Computed values

We ran ωB97M-V/C-PCM//B3LYP-D4 on wet-chemical oxidation of the Ge-H bond in GeH(GeH3)2-H (cluster model for Ge) with an aqueous H2O2 solution (1 further explicit water, etchant at 1 mol/L, one-step oxidation) (remark: this method missed its lab check; probably too high, as this functional overestimates saddles with a long O-O bond) and found that its Gibbs energy of activation Δ‡G at 25 °C referenced to the separated reactants (Ge–O and H–O bond making, Ge–H and O–O bond breaking) is 176.8 kJ/mol. We ran ωB97M-V/SMD//B3LYP-D4 on Ge-H oxidation in GeH(SiH3)(OH)-H (SiGe model cluster) by CH3COOOH(aq) (3 extra explicit waters, c(etchant) = 1 mol/L, oxidation in one step) (remark: this method missed its lab check; probably too high, as this functional overestimates saddles with a long O-O bond) and found that its Gibbs energy of activation Δ‡G at 25 °C referenced to the separated reactants (Ge–O and H–O bond making, Ge–H and O–O bond breaking) is 124.1 kJ/mol. We ran ωB97M-V/SMD//B3LYP-D4 on the reaction of aqueous OH⁻ with SiH2(SiH3)-Br (a cluster model of Si after halogen etching) that breaks the Si-Br bond (direct reaction in 1 M etchant without forming an adduct, 3 extra explicit solvent waters) (remark: this method missed its lab check; no saddle was found, so a constrained structure stands in for it) and found that its activation free energy with respect to the isolated reactants at 25 °C (Si–Br scission with Si–O formation and H transfer) is 31.1 kJ/mol. When the aqueous oxidation of the Ge-Sn bond of GeH3-SnH3 (a cluster model of GeSn) by peracetic acid (3 further explicit waters, etchant at 1 mol/L, one-step oxidation) is calculated with ωB97M-V/C-PCM//B3LYP-D4 (remark: this method missed its lab check; probably too high, as this functional overestimates saddles with a long O-O bond), the Gibbs energy of activation Δ‡G at 25 °C referenced to the separated reactants (Ge–O and Sn–O bond making, Ge–Sn and O–O bond breaking) is 148.2 kJ/mol. We ran LC-ωPBE-D3(BJ)/SMD//B3LYP-D4 on Ge-Te bond breaking by H3PO4(aq) in GeTe modeled as a GeH2(OH)-TeGeH3 cluster (direct reaction in 1 M etchant without forming an adduct, 3 extra explicit solvent waters) (remark: this method missed its lab check; the vibrations don't confirm a saddle) and found that its ΔG_TS vs. isolated reactants (Ge–O formation + Ge–Te scission, T = 25 °C) is 73.9 kJ/mol. When the aqueous cleavage of the Si-Si bond of SiH2(SiH3)-SiH3 (a cluster model of silicon) by HF with HCl (3 further explicit waters, etchant at 1 mol/L, its parts already together, direct path with no adduct) is calculated with ωB97M-V/C-PCM//B3LYP-D4 (remark: this method missed its lab check), the relative free energy of the TS (Si-F formation, Si-Si cleavage and 3 H transfers, separated reactants = 0, 25 °C) is 145.7 kJ/mol and the ΔG_PC relative to isolated reactants (T = 25 °C) is -52.3 kJ/mol. When the oxidation of the Ge–H bond in the Ge cluster model Ge(GeH3)F2-H by peracetic acid in aqueous solution (3 extra explicit waters, c(etchant) = 1 mol/L, oxidation in one step) is calculated with ωB97M-V/C-PCM//B3LYP-D4 (remark: this method missed its lab check; probably too high, as this functional overestimates saddles with a long O-O bond), the Gibbs energy of the transition state relative to the separated reactants (2 Ge-O bonds form, H-O forms, Ge-H breaks, O-O breaks and 2 H transfers, 25 °C) is 142.9 kJ/mol. When the aqueous oxidation of the Si-H bond of SiH(SiH3)2-H (a cluster model of silicon) by H2O2 with H3O⁺ (3 additional explicit water molecules, 1 M preassociated etchant, single-step oxidation) is calculated with ωB97M-V/SMD//B3LYP-D4 (remark: this method missed its lab check; probably too high, as this functional overestimates saddles with a long O-O bond), the free energy of activation relative to isolated reactants at 25 °C for silicon–oxygen and hydrogen–oxygen bond formation with silicon–hydrogen and oxygen–oxygen bond cleavage and transfer of 2 H is 144.6 kJ/mol. We ran ωB97M-V/C-PCM//B3LYP-D4 on Ge-Te bond breaking by HBr(aq) in GeTe modeled as a GeH2(OH)-TeGeH3 cluster (3 extra explicit H2O, [preassociated etchant] = 1 M, direct route, no adduct) (remark: this method missed its lab check; the vibrations don't confirm a saddle) and found that its ΔG_TS vs. isolated reactants (Ge–Br formation + Ge–Te scission, T = 25 °C) is 70.7 kJ/mol. When the Ge-Ge oxidation step for SiGe in aqueous H2O2 (cluster model: Ge(SiH3)2(OH)-GeH3) (3 extra explicit waters, c(etchant) = 1 mol/L, oxidation in one step) is calculated with ωB97M-V/C-PCM//B3LYP-D4 (remark: this method missed its lab check; probably too high, as this functional overestimates saddles with a long O-O bond), the Gibbs energy of the transition state relative to the separated reactants (2 Ge-O bonds form, Ge-Ge breaks, O-O breaks and 2 H transfers, 25 °C) is 160.5 kJ/mol. When aqueous-phase oxidative attack of H2O2 on the Ge–Ge bond of a Ge(GeH3)3-GeH3 cluster representing germanium (3 extra explicit waters, c(etchant) = 1 mol/L, oxidation in one step) is calculated with ωB97M-V/SMD//B3LYP-D4 (remark: this method missed its lab check; probably too high, as this functional overestimates saddles with a long O-O bond), the Gibbs energy of the transition state relative to the separated reactants (2 Ge-O bonds form, Ge-Ge breaks, O-O breaks and H transfer, 25 °C) is 180.3 kJ/mol. We ran ωB97M-V/SMD//B3LYP-D4 on the oxidation of the Ge–H bond in the Ge cluster model GeH(GeH3)2-H by peracetic acid in aqueous solution (3 extra explicit waters, c(etchant) = 1 mol/L, oxidation in one step) (remark: this method missed its lab check; probably too high, as this functional overestimates saddles with a long O-O bond) and found that its free energy of activation relative to isolated reactants at 25 °C for germanium–oxygen and hydrogen–oxygen bond formation with germanium–hydrogen and oxygen–oxygen bond cleavage and transfer of 2 H is 124.7 kJ/mol. We ran ωB97M-V/C-PCM//B3LYP-D4 on the aqueous cleavage of the Hf-O bond of HfF3-OSi(OH)3 (a cluster model of a silicate of Hf) by water (model with 3 extra explicit waters, bond hydrolysis in pure water) (remark: this method missed its lab check; no saddle was found, so a constrained structure stands in for it; includes the metal's uptake of water; the metal may hold too few waters; forms with a further bridge, which can be much lower, were left out) and found that its Gibbs free energy of activation for Hf–O bond cleavage at 25 °C relative to the separated reactants is -31.8 kJ/mol. We ran ωB97M-V/C-PCM//B3LYP-D4 on the aqueous oxidation of the Ge-H bond of Ge(GeH3)3-H (a cluster model of germanium) by HO2⁻ (3 further explicit waters, etchant at 1 mol/L, one-step oxidation) (remark: this method missed its lab check; probably too high, as this functional overestimates saddles with a long O-O bond) and found that its Gibbs energy of activation Δ‡G at 25 °C referenced to the separated reactants (Ge–O and H–O bond making, Ge–H and O–O bond breaking) is 135.3 kJ/mol. When OH⁻-induced splitting of Sn(OH)3-OSn(OH)3 (SnO2 model cluster) at its Sn–O bond under aqueous conditions (1 M etchant, +6 explicit H2O, hydrolytic cleavage) is calculated with ωB97M-V/C-PCM//B3LYP-D4 (remark: this method missed its lab check; in ωB97M-V/SMD it lies below a neighboring minimum, so is no barrier from that side; includes the metal's uptake of water; the metal may hold too few waters; forms with a further bridge, which can be much lower, were left out), the Gibbs free energy of activation for Sn–O bond cleavage at 25 °C relative to the separated reactants is -143.0 kJ/mol. We ran ωB97M-V/SMD//B3LYP-D4 on the aqueous oxidation of the Ge-Ge bond of GeH(GeH3)(SiH3)-GeH3 (a cluster model of SiGe) by peracetic acid (3 extra explicit waters, c(etchant) = 1 mol/L, oxidation in one step) (remark: this method missed its lab check; probably too high, as this functional overestimates saddles with a long O-O bond) and found that its Gibbs energy of the transition state relative to the separated reactants (2 Ge-O bonds form, Ge-Ge breaks and O-O breaks, 25 °C) is 154.0 kJ/mol. We ran ωB97M-V/C-PCM//B3LYP-D4 on the aqueous cleavage of the Si-O bond of Si(CH3)2(OSi(CH3)3)-OSi(CH3)3 by acid hydrolysis with H3O⁺ (direct reaction in 1 M etchant without forming an adduct, 3 extra explicit solvent waters) (remark: this method missed its lab check; the vibrations don't confirm a saddle; probably too high, as the hydronium must stay beside the bond) and found that its Gibbs energy of the transition state relative to the separated reactants (Si-O forms, Si-O breaks and H transfer, 25 °C) is 92.7 kJ/mol. When Si–Si bond cleavage by water in the Si cluster model Si(SiH3)2(OH)-SiH3 in the aqueous phase (no further explicit waters, etchant at 1 mol/L, direct path with no adduct) is calculated with LC-ωPBE-D3(BJ)/SMD//B3LYP-D4 (remark: this method missed its lab check), the Gibbs energy of the transition state relative to the separated reactants (Si-O forms, Si-Si breaks and H transfer, 25 °C) is 162.3 kJ/mol and the ΔG_PC relative to isolated reactants (T = 25 °C) is -59.0 kJ/mol. When Ge-H oxidation in GeH(SiH3)2-H (SiGe model cluster) by CH3COOOH(aq) (3 extra explicit waters, c(etchant) = 1 mol/L, oxidation in one step) is calculated with ωB97M-V/C-PCM//B3LYP-D4 (remark: this method missed its lab check; probably too high, as this functional overestimates saddles with a long O-O bond), the free energy of activation relative to isolated reactants at 25 °C for germanium–oxygen and hydrogen–oxygen bond formation with germanium–hydrogen and oxygen–oxygen bond cleavage and transfer of 2 H is 142.0 kJ/mol. We ran ωB97M-V/SMD//B3LYP-D4 on Sn–N bond breaking by acid (H3O⁺) hydrolysis at an oxidized tin nitride surface in water (cluster model: Sn(OH)3-NHSn(OH)3) (1 M etchant, +3 explicit H2O, hydrolytic cleavage) (remark: this method missed its lab check; no saddle was found, so a constrained structure stands in for it; includes the metal's uptake of water; the metal may hold too few waters; forms with a further bridge, which can be much lower, were left out) and found that its Gibbs free energy of activation for Sn–N bond cleavage at 25 °C relative to the separated reactants is -43.0 kJ/mol. We ran ωB97M-V/C-PCM//B3LYP-D4 on Si–Cl bond cleavage by F⁻ in Si(SiH3)3–Cl (a cluster model of halogen-etched silicon) in aqueous solution (no further explicit waters, etchant at 1 mol/L, direct path with no adduct) (remark: this method missed its lab check; no saddle was found, so a constrained structure stands in for it; with so few waters the separated reactants lie too high, so the etchant seems too reactive) and found that its ΔG_TS vs. isolated reactants (Si–F formation + Si–Cl scission, T = 25 °C) is 20.1 kJ/mol. When the aqueous oxidation of the Ge-Si bond of GeH2(SiH3)-SiH3 (a cluster model of SiGe) by H2O2 with H3O⁺ (3 further explicit waters, etchant at 1 mol/L, its parts already together, one-step oxidation) is calculated with ωB97M-V/C-PCM//B3LYP-D4 (remark: this method missed its lab check; probably too high, as this functional overestimates saddles with a long O-O bond), the Gibbs energy of the transition state relative to the separated reactants (Ge-O forms, Si-O forms, Ge-Si breaks, O-O breaks and 2 H transfers, 25 °C) is 139.0 kJ/mol. We ran ωB97M-V/SMD//B3LYP-D4 on the aqueous oxidation of the Ge-H bond of GeH(GeH3)2-H (a cluster model of germanium) by HO2⁻ (2 further explicit waters, etchant at 1 mol/L, one-step oxidation) (remark: this method missed its lab check; probably too high, as this functional overestimates saddles with a long O-O bond) and found that its Gibbs energy of activation Δ‡G at 25 °C referenced to the separated reactants (Ge–O and H–O bond making, Ge–H and O–O bond breaking) is 140.9 kJ/mol. We ran r2SCAN-D4/SMD//B3LYP-D4 on the reaction of aqueous OH⁻ with SiH(SiH3)2-Br (a cluster model of Si after halogen etching) that breaks the Si-Br bond (direct reaction in 1 M etchant without forming an adduct, 3 extra explicit solvent waters) (remark: this method missed its lab check; no saddle was found, so a constrained structure stands in for it) and found that its activation free energy with respect to the isolated reactants at 25 °C (Si–Br scission with Si–O formation and H transfer) is 35.3 kJ/mol.